Simulation summary

When the reaction Cu(hfac)(vtms)* → Cu(hfac)* + vtms* on Al-terminated θ-CuAl2(001) precovered with 15.9 Al per nm² (1.83 nm² cell, hfac: hexafluoroacetylacetonate, vtms: vinyltrimethylsilane, SiC5H12) is calculated with r2SCAN+rVV10//rev-vdW-DF2 (remark: the same calculation in rev-vdW-DF2 missed its lab check on clean surfaces' barriers; the surface itself rearranges; only an estimate, as no saddle converged; further bonds break past the saddle), the energy of the transition state relative to the gas-phase reactant is -2.84 eV.
When an In atom (bonded to 6 O; 3.11 Å from the defect) at interstitial H (charge -1; as H on metal; nearest metals Zn at 1.6 Å, Zn at 1.7 Å, Ga at 3.0 Å, In at 3.1 Å and Zn at 3.1 Å) in low-density non-crystalline InGaZnO4 (mass density 5.24 g/cm³) is calculated with HSE06 on r2SCAN geometries (remark: such values missed their lab check, which had only other elements; a learned potential made the glass; usually not the lowest form at this charge; includes a lasting rearrangement of the glass; the sign means little, as η is near 1), the quadrupole coupling C_Q of ¹¹⁵In is 222 MHz.
When MoCl5 adsorbed on a full inhibitor layer of aniline (bound by aniline + OH* → C6H6N* + H2O; 4.5 per nm²) on amorphous Al2O3 with 7.2 OH per nm² (1.11 nm² cell) is calculated with r2SCAN+rVV10 (remark: one patch of a glass that a learned potential made; the slab has a lower form), the shortest distance from the molecule's Cl to an inhibitor's H is 2.79 Å, the height of the precursor's Mo above the undisturbed layer's top heavy atom is 3.0 Å and the net Bader charge of the adsorbed molecule is -0.37 e.
When a surface Cu atom (bonded to 11 Cu; 1.1 Å below the surface's top heavy atom; one of 12 alike) of bare (110)-oriented copper surface is calculated with r2SCAN ΔSCF on r2SCAN+rVV10 geometries, the core-level Cu 2p3/2 binding energy (from the Fermi level, calibrated to one measured line) is 932.71 eV, the core-level Cu 2p3/2 binding-energy shift (relative to the substrate's own line) is -0.09 eV, the initial-state part of the Cu 2p3/2 shift (relative to the substrate's own line) is -0.10 eV and the final-state (screening) part of the Cu 2p3/2 shift (relative to the substrate's own line) is 0.01 eV.
When the initial uptake of MoOCl4 after the inhibitor ethanol (100 Pa; a layer with a one-molecule gap in each cell wherever it stays) on adsorbate-free TiN(100) paired with non-crystalline SiO2 bearing 4.1 OH per square nanometre (precursor at 10 Pa) is calculated with transition-state theory on optB88-vdW//r2SCAN+rVV10 (no better than guessing on published processes) (remark: r2SCAN+rVV10 missed its lab check on sticking probabilities; first steps on ideal surfaces, not a film's selectivity; one patch of a glass that a learned potential made; the slab has a lower form; this approach missed its lab check on selectivity; uptake on TiN(100) is rough), the log10 of the uptake rate on TiN(100) over that on SiO2 (250 °C) is 1.1.
We ran HSE on polar orthorhombic (Pca21) HfO2 with Dy on 6.25% of the cation sites and compensating vacancies on 1.56% of the O sites (stress-free, one quasi-random Hf30Dy2O63 cell) (remark: not checked against measurements) and found that its Hill bulk modulus is 211 GPa and its Hill shear modulus is 108 GPa.
When tetragonal (P42/nmc) Hf0.5Zr0.5O2 with Al on 6.25% of the cation sites, Si on 3.12% of the cation sites and compensating vacancies on 1.56% of the O sites (stress-free, one quasi-random Zr15Hf14Al2SiO63 cell) is calculated with HSE (remark: not checked against measurements; the tetragonal cell is distorted, and is tetragonal only on average), the shortest edge of the pseudocubic cell is 5.045 Å, the middle edge of the pseudocubic cell is 5.066 Å and the longest edge of the pseudocubic cell is 5.207 Å.
We ran rev-vdW-DF2//r2SCAN+rVV10 on the reaction O-H* + HfI4 → O-HfI3* + HI at a full inhibitor layer of trimethoxy(propyl)silane (bound by Si(nPr)(OMe)3 + H* → SiC5H13O2* + CH4O; 2.5 per nm²), less one molecule per cell, on amorphous HfO2 film surface with an areal OH density of 6.7/nm² (1.19 nm² cell) (remark: not checked against measurements; from a constrained structure, not a true saddle; one patch of a glass that a learned potential made; the constraint may raise the top; the true top may be higher) and found that its transition-state energy (relative to the separated reactants) is -0.12 eV, its activation barrier (from the adsorbed state) is 1.04 eV and its shift of the transition-state energy by the inhibitor (inhibited less uninhibited surface, each at its best site) is 1.60 eV.
When a recoiling Mg atom in MgO (space group Fm-3m) (bonded to 6 O, 184-atom cell at 0 K, kicked along [0.39 -0.47 -1], 32° from pointing at a bonded neighbour, on a line that passes 1.1 Å from the O atom 1.8 Å ahead, one trajectory after a recoil of 61.6 eV) is calculated with r2SCAN molecular dynamics, the potential energy over the perfect crystal's (at 33.99 fs) is 37.14 eV, the potential energy over the perfect crystal's (at 50.71 fs) is 39.79 eV, the potential energy over the perfect crystal's (at 78.89 fs) is 40.02 eV, the potential energy over the perfect crystal's (at 114.62 fs) is 36.78 eV, the potential energy over the perfect crystal's (at 173.06 fs) is 32.22 eV and the potential energy over the perfect crystal's (at 256.71 fs) is 24.53 eV.
We ran r2SCAN+rVV10 on the band of the bend of NH bonded to two Si (the 4th highest in wavenumber of 4 such; one mode per cell) at the reacting site after the step N-HfCl3* + NH3 → N-HfCl2(NH2)* + HCl (earlier: HfCl4 binds at N-H and loses Cl as HCl) on β-Si3N4(0001) with NH2 and NH coverages of 6.0 and 6.0 nm⁻² (1.5 nm² cell) (remark: not checked against measurements; the product may have lower forms; less sure, as it couples to atoms that were held) and found that its infrared intensity (per cell, field normal to the surface) is 5.1 km/mol.
When the gas-phase electron-impact dissociative ionization e + MnI2 → MnI⁺ + I + 2e is calculated with B2GP-PLYP-D3(BJ)//ωB97X-D3(BJ) (remark: not checked against measurements; includes a large, rough spin-orbit shift), the thermochemical threshold energy at 0 K is 10.81 eV.
We ran r2SCAN+rVV10 on H2O2 on the OH/H-terminated Si0.5Ge0.5(100) surface (OH on each dimer's Si, H on its Ge, on alternate sides of the row) (coverage 0.82 per nm², intact) (remark: one random arrangement of the alloy; at best metastable, as a reacted form is lower in r2SCAN+rVV10) and found that its shortest hydrogen bond (O-H···O, from the adsorbate's H to the acceptor) is 1.77 Å, its largest change in O-H bond length on adsorption is 0.016 Å and its largest change in O-O bond length on adsorption is -0.004 Å.
We ran r2SCAN+rVV10 on SiH2 adsorbate on a clean CoSi2(111) substrate ending in a Si/Co/Si trilayer (coverage 0.91 per nm², intact) and found that its net Bader charge on the adsorbate is 0.20 e and its work function change on adsorption is -0.21 eV.
We ran r²SCAN on Zr at the coincidence interface of Cu(111) with N-terminated WC-type TaN(0001) (substituting on the most open Cu site, one solute atom per 0.66 nm², matched at 4:3 surface cells, rotated by 30°, TaN strained by -0.6% and -0.6%) (remark: not checked against measurements; an idealized interface, with no sites tried inside the TaN; the two sides sheared, so it depends on the coverage) and found that its segregation energy from a substitutional site in bulk Cu (negative if bound) is 0.08 eV.
When the reaction CH3C(CH3)NCCHN* → CH3C(CH2)NCCHN* + H* on Al/Co-terminated CoAl(110) is calculated with harmonic transition-state theory on RPBE//rev-vdW-DF2, the log10 of the forward rate constant in s⁻¹ (200 °C) is 1.9, the log10 of the forward rate constant in s⁻¹ (300 °C) is 3.8, the log10 of the forward rate constant in s⁻¹ (400 °C) is 5.1 and the log10 of the backward rate constant in s⁻¹ (300 °C, per site at unit coverages) is 6.9.
When the isolated neutral Pd–Cs diatomic system (lowest electronic state found, relative to the separate atoms) is calculated with scalar-relativistic PBE0 (remark: not checked against measurements), the interaction energy (0.8 Å apart) is 698.3 eV, the interaction energy (0.9 Å apart) is 443.8 eV, the interaction energy (1 Å apart) is 279.0 eV, the interaction energy (1.1 Å apart) is 175.0 eV, the interaction energy (1.2 Å apart) is 110.3 eV and the interaction energy (1.3 Å apart) is 69.77 eV.